Simulation summary

* Ba$_3$NF$_3$ (P2$_1$/m), (10-1) slab, top layer F, then F and Ba: r²SCAN surface energy 0.26 J m-2
* MgBeSn$_2$P$_4$ (I-4), Pr$_{Mg}$ center, at the chemical potential limit most favorable to the defect: r2SCAN with HSE06 band edges formation energy at the VBM for charge state +1 1.35 eV, formation energy at the VBM for charge state 0 3.08 eV, formation energy at the VBM for charge state -1 4.53 eV
* mercury (Hg) (P6/mmm), (21-31) slab, top layer Hg, then Hg and Hg: r²SCAN out-of-plane displacement of outer mercury atoms (positive away from the slab centre) -0.49 Å
* Sc$_3$AgAu$_2$ (P4/mmm), V$_{Sc}$[0] center, 1a site (0, 0, 0), Sc-rich conditions: r²SCAN ΔE$_f$ 1.73 eV
* TaW (Fd-3m), (100) slab, top layer TaW, then TaW: r²SCAN out-of-plane displacement of outer tantalum atoms (positive away from the slab centre) -0.07 Å, out-of-plane displacement of outer tungsten atoms (positive away from the slab centre) -0.26 Å
* LiBeP (P4/nmm), C$_{P}$ center: r2SCAN with HSE06 band edges transition level ε(0/−) measured from the VBM 0.03 eV, transition level ε(0/−) measured down from the CBM 1.74 eV
* PrAg₂Ge₂ (I4/mmm), V_Pr⁰, Pr-rich: r²SCAN ΔE$_f$ 4.12 eV
* YNiIn$_2$ (Cmcm), V$_{In}$[0] center, In-rich conditions: r²SCAN ΔE$_f$ 2.26 eV